Computed values

| Crystal | Symmetry | System | Theory | Remark | Result |
|---|---|---|---|---|---|
| the gas-phase dissociative electron attachment e⁻ + COF2 → CF2 + O⁻ | - | - | CCSD(T)//ωB97X-D3(BJ) | not checked against measurements | thermodynamic threshold (T = 0 K) 5.30 eV |
| bare (0001) face of ruthenium | - | HfCl4 adsorbed on a full inhibitor layer of acetic acid (bound by AcOH → C2H3O2* + ½ H2; 7.6 per nm²), less one molecule per cell,, supercell area of 1.57 nm² | rev-vdW-DF2//r2SCAN+rVV10 | not checked against measurements; the inhibitors move aside, over an unknown barrier | adsorption energy for molecular (undissociated) adsorption, negative if favourable -0.82 eV |
| clean m-HfO2(-111) | - | recoil ejection of O from the surface, kick 25° from the outward normal at a random open azimuth to the O atom, which has 2 O-Hf bonds to the surface and is outermost, 1.31 nm² cell at 0 K | r2SCAN | - | mean length of its O-Hf bonds to the surface (before the kick) 1.96 Å; initial Bader charge of the O recoil atom -1.20 e; average Bader charge on the bonded Hf neighbours prior to recoil 2.60 e |
| gas-phase reaction Ni(CH2CHCH2)Cp → NiHCp + CH2CCH2 | - | - | ωB97M(2)//PBE0-D3(BJ) | the same calculation in ωB97M-V missed its lab check on main-group barriers; the saddle lies below the separated products; a bond opens before this saddle, over an unknown barrier; the products need a change of spin | ΔH‡ at 298 K for one step 140.7 kJ mol⁻¹ |
| a-In–Ga–Zn–O with cation ratio In:Ga:Zn = 3:1:2 | - | Ga atom (bonded to 4 O; 2.37 Å from the defect) at interstitial H (charge -1; as H on metal; nearest metals Zn at 1.7 Å, In at 1.9 Å, Ga at 2.4 Å, Zn at 3.2 Å and In at 3.3 Å) | r2SCAN | not checked against measurements; a learned potential made the glass; usually not the lowest form at this charge; without the cell's charged background, about 0.2 eV higher per unit of positive charge; with the core hole its sign may differ | initial-state ΔBE(Ga 1s) vs. the Ga mean in the defect-free film 0.18 eV; initial-state contribution to the Ga 1s binding energy shift, referenced to the same atom with no defect present 0.19 eV |
| wurtzite AlN with Mg on 16.7% of the cation sites and Zr on 16.7% of the cation sites | - | stress-free, one quasi-random Al32Mg8Zr8N48 cell, uniform polarization reversal through the layered hexagonal structure | r2SCAN | not checked against measurements | transition-state energy for polarization switching, relative to the initial polar state 116.2 meV per formula unit; energy of the polarization-reversed state with respect to the starting state, for a fixed dopant arrangement -5.7 meV per formula unit; spontaneous polarisation along c, taken as half the switched charge 115.2 μC cm⁻² |
| InGaZnO4 | P2/m | interstitial N, with its cations ordered, net spin 1 μB at charge +2 and 2 μB at charge +1, in a metastable form at charge +2 | DD-r2SCAN | one charge is never the lowest (negative U); such values missed their lab check | vertical optical emission energy, conduction band to defect, charge +2 before capture 1.00 eV; optical ionization energy (vertical) for hole detrapping from charge +2 3.09 eV |
| free pair of neutral strontium and lutetium atoms | - | ΔE = E_pair − ΣE_atom, lowest electronic state identified | scalar-relativistic Hartree-Fock | not checked against measurements | E_int at R = 1.4 Å 49.23 eV; E_int at R = 1.5 Å 35.21 eV; E_int at R = 1.6 Å 25.49 eV; E_int at R = 1.8 Å 13.68 eV; E_int at R = 2 Å 7.626 eV; E_int at R = 2.2 Å 4.314 eV |